Calculated properties

Crystal  Case  Functional  Remark  Result
pristine Pt(111)  reaction [C4H9S]* + HfCl4 → Cl* + [C4H9S]HfCl3 at a full inhibitor layer of butanethiol (bound by BuSH → C4H9S* + ½ H2; 5.4 per nm²), 1.67 nm² cell  optB88-vdW//r²SCAN+rVV10  not checked against measurements; the separated products may be too high  reaction energy including product desorption, relative to the separated reactants 1.85 eV
pristine Ru(0001)  reaction Ru(acac)2(CO)2 → C12H13O6Ru* + H* (by C-H scission; Ru(acac)2(CO)2 = bis(acetylacetonato)dicarbonylruthenium), 1.57 nm² cell  optB88-vdW//r²SCAN+rVV10  not checked against measurements  energy of the adsorbed products relative to the separated reactants, with surface annealing -3.37 eV
*Al(N(CH3)2)2 + *ScBr3 → *Al(N(CH3)2)2Br + *ScBr2 step over the Al–Sc-terminated Al3Sc (111) facet  -  rev-vdW-DF2  this method puts whole depositions too far uphill  ΔE of reaction with adsorbates at infinite separation 0.70 eV
a-SiCN:H with 39 at.% H (modeled as Si36N22C28H54)  reaction Si-H + HBr → Si-Br + H2 of one molecule with one Si-H bond, at one 1.5 Å bond picked for a low transition state, with the attacked Si bonded to 1 H, 1 N and 2 C, and the leaving H to 1 Si  PBE0-D3(BJ) on r²SCAN+rVV10 geometries  the same calculation in r2SCAN+rVV10 missed its lab check on reaction energies; the glass is a bond-switching model  net reaction energy (zero at infinitely separated molecule and glass, byproduct evolved as free gas, exothermic negative) -1.12 eV
clean (001) surface of C54-TiSi2  reaction [C4H9S]* + Hf(NMe2)4 → NMe2* + [C4H9S]Hf(NMe2)3 (Hf(NMe2)4 = tetrakis(dimethylamido)hafnium) at a full inhibitor layer of butanethiol (bound by BuSH → C4H9S* + H*; 5.1 per nm²), less one molecule per cell,, 1.57 nm² cell  rev-vdW-DF2//r²SCAN+rVV10  not checked against measurements; the slab has a lower form  reaction energy including product desorption, relative to the separated reactants 1.15 eV
reaction of adsorbed Cp with adsorbed atomic O to form adsorbed cyclo[CCHCHCHCH] and adsorbed OH on Rh(111)  -  rev-vdW-DF2  not checked against measurements  ΔE of reaction with adsorbates at infinite separation 0.98 eV
amorphous Ta2O5 with 4.7 OH/nm²  reaction Ru(acac)2(CO)2 → Ru(acac)(CO)2* + acac* (Ru(acac)2(CO)2 = bis(acetylacetonato)dicarbonylruthenium), 1.27 nm² cell  r²SCAN+rVV10  not checked against measurements; one patch of a glass that a learned potential made; the slab has a lower form  energy of the adsorbed products relative to the separated reactants, with surface annealing -0.34 eV
amorphous Al2O3 with 7.2 OH per nm²  reaction [C2H5S2]* + MoO2Cl2 → Cl* + [C2H5S2]MoO2Cl at a full inhibitor layer of 1,2-ethanedithiol (bound by ethanedithiol + OH* → C2H5S2* + H2O; 2.7 per nm²), 1.11 nm² cell  HSE06-D3(BJ)//r²SCAN+rVV10  not checked against measurements; in the adsorbed product the ligand only bridges to the surface; one patch of a glass that a learned potential made; the slab has a lower form  reaction energy to the adsorbed products, relative to the separated reactants -1.61 eV
reaction Mo(CH3)Cp2Cl* + H* → MoCp2Cl* + CH4* on Mo(110)  -  rev-vdW-DF2  this method puts whole depositions too far uphill  ΔE of reaction with adsorbates at infinite separation 0.42 eV
elementary step chain-C6* → 2 CCC* on NiSi2(111) (Si termination)  chain-C6: a chain of bare carbon atoms  r²SCAN+rVV10//rev-vdW-DF2  not checked against measurements; the surface itself rearranges  ΔE of reaction with adsorbates at infinite separation 1.22 eV
surface reaction SiBr3N(CH3)2(a) → SiBr2N(CH3)2(a) + Br(a) on the Si termination of hexagonal MoSi2(10-11)  -  optB88-vdW//rev-vdW-DF2  not checked against measurements; the surface itself rearranges  ΔE of reaction with adsorbates at infinite separation -1.23 eV
elementary step OSiO* + * → SiO* + O* on Al3Ti(110) with Al termination  -  r²SCAN+rVV10//rev-vdW-DF2  not checked against measurements; the surface itself rearranges  ΔE of reaction with adsorbates at infinite separation -0.08 eV